Computed values

r2SCAN gives the W_Sc defect (next to 9 Ag and 1 Au) in Sc₂AuAg₃ [P4mm] (1 of 8 replaced) a DOS near EF (about ±0.4 eV) of 0.361 states/eV per atom.
r²SCAN+rVV10 gives the neutral V_Ni defect (site 4 of 4) in RhCoNi₄Al₆ [Pmm2] (24 atoms per supercell) a DOS near EF (about ±0.4 eV) of 0.386 states/eV per atom, a spin polarization P close to the Fermi level of 2.07 % and a largest atomic spin magnetic moment of 1.050 μB.
HSE06 gives ScFe₄P₂ [P4₂/mnm] a DOS near EF (about ±0.4 eV) of 0.297 states/eV per atom, a spin polarization P close to the Fermi level of -44.79 % and a largest atomic spin magnetic moment of 2.740 μB.
r2SCAN predicts that the Si_Ga defect (4-fold site) in La₂Au₄AgGa₃ [C222] (1 of 9 replaced) has a DOS near EF (about ±0.4 eV) of 0.501 states/eV per atom.
r²SCAN+D3(BJ)-ATM predicts that TiMo₅PtAl [Pmm2] (remark: doubtful: the average over energy may be far from the value at the Fermi level itself, and can even change the other way) has a DOS near EF (about ±0.4 eV) of 0.905 states/eV per atom.
PBEsol gives the Te_Se defect (2-fold site) in a sheet of WSnS₂Se₂ (25% Te-doped) a DOS near EF (about ±0.4 eV) of 0.389 states/eV per atom.
r²SCAN+rVV10 gives ScTa₂Al₄ [I4/mmm] a DOS near EF (about ±0.4 eV) of 0.421 states/eV per atom.
HSE06 predicts that Mn substituting for Pt (next to 8 Al, 1 Cu, 1 Ni and 4 Pt) in Pt2Ni3CuAl6 [Amm2] (1 in 4) has a DOS near EF (about ±0.4 eV) of 0.220 states/eV per atom.
PBEsol predicts that the Se_O defect in Ra₂LuMoO₆ [I4/mmm] (1 of 18 replaced) (remark: doubtful: the cell isn't fully relaxed) has a DOS near EF (about ±0.4 eV) of 0.393 states/eV per atom.
HSE03 gives the Ge_Si defect in ε-FeSi-type NiSi (1 of 16 replaced) a DOS near EF (about ±0.4 eV) of 0.272 states/eV per atom.
rev-vdW-DF2 predicts that the neutral V_Ti defect (site 2 of 2) in ordered TiMoS₀.₅Se₃.₅ [P3m1] (36 atoms per supercell) (remark: doubtful: the cells may differ in a second way, such as a distortion that only some of them made, so their differences needn't come from the stated change) has a DOS near EF (about ±0.4 eV) of 0.363 states/eV per atom.
HSE06 gives the (112̄0) face of ZrCuAl [P6̄m2] (6.3-Å-thick slab) a DOS near EF (about ±0.4 eV) of 0.606 states/eV per atom.
r²SCAN+SOC predicts that the neutral Au_La defect in LaCuAuGe₂ [I4̄m2] (25 atoms per supercell) has a DOS near EF (about ±0.4 eV) of 0.313 states/eV per atom.
OFR2 predicts that CaLaIr4As4 [P4/mmm] has a DOS near EF (about ±0.4 eV) of 0.484 states/eV per atom.
BEEF-vdW gives the W_Nb defect in Zr₃Nb₂MoN₆ [P6̄m2] (1 of 8 replaced) a DOS near EF (about ±0.4 eV) of 0.446 states/eV per atom.
HSE06 gives the Ir_Pt defect in NbPtSi [Pnma] (1 of 8 replaced) a DOS near EF (about ±0.4 eV) of 0.392 states/eV per atom.
PBEsol gives the Pt_Ir defect in TiFeIrGa [F4̄3m] (1 of 8 replaced) (remark: doubtful: the moment doesn't fit the electron count, so bands are partly filled on this k-mesh) a DOS near EF (about ±0.4 eV) of 0.482 states/eV per atom, a spin polarization P close to the Fermi level of 9.12 %, a total spin moment per cell of 0.557 μB and a largest atomic spin magnetic moment of 0.160 μB.
optB88-vdW predicts that the neutral V_Ge defect (site 1 of 12) in ordered Sn₀.₁₂₅Ge₀.₇₅Si₀.₁₂₅ [Cm] (32 atoms per supercell) has a DOS near EF (about ±0.4 eV) of 0.168 states/eV per atom.
r2SCAN predicts that Ag substituting for Cu in HfCu2 [P6/mmm] (1 in 24) has a DOS near EF (about ±0.4 eV) of 0.515 states/eV per atom.
r2SCAN gives Fe3PbGe2 [P6/mmm] a DOS near EF (about ±0.4 eV) of 0.582 states/eV per atom, a spin polarization P close to the Fermi level of -17.32 % and a largest atomic spin magnetic moment of 2.235 μB.
r²SCAN+SOC gives the Au_Mg defect in MgYAl₄ [P3̄m1] (1 of 6 replaced) a DOS near EF (about ±0.4 eV) of 0.406 states/eV per atom.
PBEsol gives Zr₂PdBi₃ [P4̄m2] a DOS near EF (about ±0.4 eV) of 0.601 states/eV per atom.
LDA gives Co2Ga2Sn [P-3m1] a DOS near EF (about ±0.4 eV) of 0.754 states/eV per atom.
PBEsol gives the Ge_Cr defect in A15 Cr₃Si (1 of 24 replaced) a DOS near EF (about ±0.4 eV) of 0.720 states/eV per atom.